the study of a defect in HSE06 (in r2SCAN's lattice) gives a titanium atom occupying a zirconium lattice site (Ti_Zr) in N2 O11 Zr7 (space group P1, triclinic) a depth of the defect donor level from the conduction band edge (HSE06 hybrid functional) of 2.53 eV, a HSE06 defect acceptor level above the VBM of 3.17 eV and a HSE06 energy separation between the deepest defect level and the nearest band edge of 2.05 eV.
a hydrogen-like model (on r2SCAN+rVV10's band mass) predicts that hydrogen in an interstitial position (H_i) in Ag1 Al1 Hg2 Se4 (space group I-42m, tetragonal) (remark: a hydrogen-like estimate) has a depth of the defect donor level from the conduction band edge (HSE06 hybrid functional) of 0.00 eV and a HSE06 energy separation between the deepest defect level and the nearest band edge of 0.00 eV.
the study of a defect in HSE06 (with r2SCAN's lattice and size correction) predicts that a tantalum atom occupying a silicon lattice site (Ta_Si) in As4 Be1 Si2 Zn1 (space group I-4, tetragonal) has a depth of the defect donor level from the conduction band edge (HSE06 hybrid functional) of 1.16 eV, a HSE06 defect acceptor level above the VBM of 1.33 eV and a HSE06 energy separation between the deepest defect level and the nearest band edge of 0.60 eV.
the study of a defect in HSE06 (with r2SCAN+rVV10's lattice and size correction) gives As on Se's site in SrHgSiSe4 (space group Ama2) a depth of the defect donor level from the conduction band edge (HSE06 hybrid functional) of 1.88 eV, a HSE06 defect acceptor level above the VBM of 0.74 eV and a HSE06 energy separation between the deepest defect level and the nearest band edge of 0.74 eV.
the study of a defect in HSE06 (with r2SCAN's lattice and size correction) predicts that interstitial Na in scheelite-type YVO4 (space group I41/a) has a depth of the defect donor level from the conduction band edge (HSE06 hybrid functional) of 1.51 eV and a HSE06 energy separation between the deepest defect level and the nearest band edge of 1.51 eV.
the study of a defect in HSE06 (with r2SCAN's lattice and size correction) gives F on O's site in CaGa2O4 (space group Pna21) a depth of the defect donor level from the conduction band edge (HSE06 hybrid functional) of 0.77 eV, a HSE06 defect acceptor level above the VBM of 4.16 eV and a HSE06 energy separation between the deepest defect level and the nearest band edge of 0.77 eV.
the study of a defect in HSE06 (with r2SCAN's lattice and size correction) gives a sulfur atom occupying a silicon lattice site (S_Si) in 4H-silicon carbide (space group P63mc, hexagonal) a depth of the defect donor level from the conduction band edge (HSE06 hybrid functional) of 0.96 eV and a HSE06 energy separation between the deepest defect level and the nearest band edge of 1.08 eV.
the study of a defect in HSE06 (with r2SCAN's lattice and size correction) predicts that hydrogen in an interstitial position (H_i) in Sr3(BO3)2 (strontium orthoborate) (space group R-3c, rhombohedral) has a depth of the defect donor level from the conduction band edge (HSE06 hybrid functional) of 2.63 eV, a HSE06 defect acceptor level above the VBM of 3.66 eV, a HSE06 energy separation between the deepest defect level and the nearest band edge of 2.63 eV and a HSE06 ΔE_form(H_i, q = +1) at the top of the valence band with the chemical potential taken from H2 gas of -1.41 eV.
a hydrogen-like model (on r2SCAN+rVV10's band mass) predicts that a bromine atom occupying an antimony lattice site (Br_Sb) in CuAu-ordered GaSb0.5As0.5 (remark: a hydrogen-like estimate) has a depth of the defect donor level from the conduction band edge (HSE06 hybrid functional) of 0.00 eV and a HSE06 energy separation between the deepest defect level and the nearest band edge of 0.01 eV.
the study of a defect in HSE06 (with r2SCAN+rVV10's lattice and size correction) gives a lead monovacancy (V_Pb) in PbS (lead(II) sulfide) (space group Cmcm, orthorhombic) a depth of the defect donor level from the conduction band edge (HSE06 hybrid functional) of 1.09 eV, a HSE06 defect acceptor level above the VBM of 0.57 eV and a HSE06 energy separation between the deepest defect level and the nearest band edge of 0.57 eV.
the study of a defect in HSE06 (with r2SCAN's lattice and size correction) gives Tc on Zr's site in Er4Zr3O12 (space group P-1) (remark: 4f levels left out) a depth of the defect donor level from the conduction band edge (HSE06 hybrid functional) of 3.80 eV, a HSE06 defect acceptor level above the VBM of 4.35 eV and a HSE06 energy separation between the deepest defect level and the nearest band edge of 2.08 eV.
the study of a defect in HSE06 (in r2SCAN+rVV10's lattice) gives S on N's site in C4N6 (space group Cmce) a depth of the defect donor level from the conduction band edge (HSE06 hybrid functional) of 2.61 eV and a HSE06 energy separation between the deepest defect level and the nearest band edge of 0.38 eV.
the study of a defect in HSE06 (with r2SCAN's lattice and size correction) predicts that antisite silicon on the beryllium sublattice (Si_Be) in Be1 Cd1 P4 Si2 (space group I-4, tetragonal) has a depth of the defect donor level from the conduction band edge (HSE06 hybrid functional) of 0.40 eV and a HSE06 energy separation between the deepest defect level and the nearest band edge of 0.79 eV.
the study of a defect in HSE06 (with r2SCAN+rVV10's lattice and size correction) predicts that a nitrogen atom occupying a selenium lattice site (N_Se) in ordered MgSe0.75S0.25 (space group R3m, rhombohedral) has a depth of the defect donor level from the conduction band edge (HSE06 hybrid functional) of 3.33 eV, a HSE06 defect acceptor level above the VBM of 0.70 eV and a HSE06 energy separation between the deepest defect level and the nearest band edge of 0.70 eV.
the study of a defect in HSE06 (with r2SCAN+rVV10's lattice and size correction) predicts that antisite selenium on the mercury sublattice (Se_Hg) in ordered Hg0.75Cd0.25Se (space group Pmn21, orthorhombic) has a depth of the defect donor level from the conduction band edge (HSE06 hybrid functional) of 0.09 eV and a HSE06 energy separation between the deepest defect level and the nearest band edge of 0.09 eV.
the study of a defect in HSE06 (with r2SCAN's lattice and size correction) predicts that Ni on Cd's site in Cd2OS (space group I-42d) has a depth of the defect donor level from the conduction band edge (HSE06 hybrid functional) of 1.08 eV and a HSE06 energy separation between the deepest defect level and the nearest band edge of 0.25 eV.
the study of a defect in HSE06 (with r2SCAN's lattice and size correction) gives Pr on Ba's site in Ba3V4O13 (space group C2/c) a depth of the defect donor level from the conduction band edge (HSE06 hybrid functional) of 1.03 eV and a HSE06 energy separation between the deepest defect level and the nearest band edge of 1.03 eV.
the study of a defect in HSE06 (in r2SCAN's lattice) predicts that Ir on Sr's site in Sr7W4O19 (space group C2/m) has a depth of the defect donor level from the conduction band edge (HSE06 hybrid functional) of 1.71 eV, a HSE06 defect acceptor level above the VBM of 2.89 eV and a HSE06 energy separation between the deepest defect level and the nearest band edge of 1.91 eV.
the study of a defect in HSE06 (with r2SCAN's lattice and size correction) gives Ru on Mo's site in Ba7Sr5Mo4N16 (space group P21) a depth of the defect donor level from the conduction band edge (HSE06 hybrid functional) of 1.44 eV, a HSE06 defect acceptor level above the VBM of 2.67 eV and a HSE06 energy separation between the deepest defect level and the nearest band edge of 1.44 eV.
the study of a defect in HSE06 (with r2SCAN+rVV10's lattice and size correction) predicts that fluorine in an interstitial position (F_i) in V2O5 (vanadium(V) oxide) (space group Pnma, orthorhombic) has a depth of the defect donor level from the conduction band edge (HSE06 hybrid functional) of 1.62 eV, a HSE06 defect acceptor level above the VBM of 2.06 eV and a HSE06 energy separation between the deepest defect level and the nearest band edge of 1.62 eV.
the study of a defect in HSE06 (with r2SCAN's lattice and size correction) predicts that a gallium atom occupying a tin lattice site (Ga_Sn) in Dy1 O6 Sb1 Sn1 (space group P312, trigonal) (remark: 4f levels left out) has a depth of the defect donor level from the conduction band edge (HSE06 hybrid functional) of 4.15 eV, a HSE06 defect acceptor level above the VBM of 1.05 eV and a HSE06 energy separation between the deepest defect level and the nearest band edge of 1.05 eV.
the study of a defect in HSE06 (with r2SCAN's lattice and size correction) predicts that a technetium atom occupying a dysprosium lattice site (Tc_Dy) in cubic dysprosia (remark: 4f levels left out) has a depth of the defect donor level from the conduction band edge (HSE06 hybrid functional) of 1.64 eV, a HSE06 defect acceptor level above the VBM of 4.82 eV and a HSE06 energy separation between the deepest defect level and the nearest band edge of 1.64 eV.
the study of a defect in HSE06 (with r2SCAN's lattice and size correction) gives a hafnium atom occupying a zirconium lattice site (Hf_Zr) in ferroelectric orthorhombic zirconium dioxide a depth of the defect donor level from the conduction band edge (HSE06 hybrid functional) of 4.77 eV and a HSE06 energy separation between the deepest defect level and the nearest band edge of 0.73 eV.
the study of a defect in HSE06 (with r2SCAN+rVV10's lattice and size correction) predicts that a bismuth atom occupying a magnesium lattice site (Bi_Mg) in Mg1 Te3 Zn2 (space group Cc, monoclinic) has a depth of the defect donor level from the conduction band edge (HSE06 hybrid functional) of 0.93 eV, a HSE06 defect acceptor level above the VBM of 2.05 eV and a HSE06 energy separation between the deepest defect level and the nearest band edge of 0.93 eV.
a hydrogen-like model (on r2SCAN+rVV10's band mass) gives interstitial Cd in Ag2HgGeTeSe3 (space group Cm) (remark: a hydrogen-like estimate) a depth of the defect donor level from the conduction band edge (HSE06 hybrid functional) of 0.01 eV and a HSE06 energy separation between the deepest defect level and the nearest band edge of 0.02 eV.
a hydrogen-like model (on r2SCAN+rVV10's band mass) predicts that hydrogen in an interstitial position (H_i) in ordered Mg0.2Hg0.8S (space group I-4m2, tetragonal) (remark: a hydrogen-like estimate) has a depth of the defect donor level from the conduction band edge (HSE06 hybrid functional) of 0.01 eV and a HSE06 energy separation between the deepest defect level and the nearest band edge of 0.01 eV.
the study of a defect in HSE06 (with r2SCAN's lattice and size correction) gives a lanthanum atom occupying a barium lattice site (La_Ba) in Ba2 Nb2 O7 (space group C2/m, monoclinic) a depth of the defect donor level from the conduction band edge (HSE06 hybrid functional) of 0.76 eV, a HSE06 defect acceptor level above the VBM of 5.51 eV and a HSE06 energy separation between the deepest defect level and the nearest band edge of 0.76 eV.
the study of a defect in HSE06 (with r2SCAN+rVV10's lattice and size correction) gives selenium in an interstitial position (Se_i) in Hf1 O3 Tl2 (space group P21/m, monoclinic) a depth of the defect donor level from the conduction band edge (HSE06 hybrid functional) of 0.82 eV and a HSE06 energy separation between the deepest defect level and the nearest band edge of 0.82 eV.
the study of a defect in HSE06 (with r2SCAN's lattice and size correction) gives a lithium atom occupying a zinc lattice site (Li_Zn) in double perovskite strontium zinc tungstate (space group P21/c, monoclinic) a depth of the defect donor level from the conduction band edge (HSE06 hybrid functional) of 3.69 eV, a HSE06 defect acceptor level above the VBM of 0.98 eV and a HSE06 energy separation between the deepest defect level and the nearest band edge of 0.98 eV.
the study of a defect in HSE06 (with r2SCAN+rVV10's lattice and size correction) predicts that a titanium atom occupying an arsenic lattice site (Ti_As) in As1 Sb1 Se3 (space group Pnma, orthorhombic) has a depth of the defect donor level from the conduction band edge (HSE06 hybrid functional) of 0.40 eV and a HSE06 energy separation between the deepest defect level and the nearest band edge of 0.40 eV.
a hydrogen-like model (on r2SCAN's band mass) gives a chlorine atom occupying an oxygen lattice site (Cl_O) in Bi2O2S (bismuth oxysulfide) (space group Pnnm, orthorhombic) (remark: a hydrogen-like estimate) a depth of the defect donor level from the conduction band edge (HSE06 hybrid functional) of 0.00 eV and a HSE06 energy separation between the deepest defect level and the nearest band edge of 0.00 eV.
the study of a defect in HSE06 (with r2SCAN's lattice and size correction) gives interstitial Fe in Tm2TiO5 (space group Pnma) (remark: 4f levels left out) a depth of the defect donor level from the conduction band edge (HSE06 hybrid functional) of 1.01 eV and a HSE06 energy separation between the deepest defect level and the nearest band edge of 2.33 eV.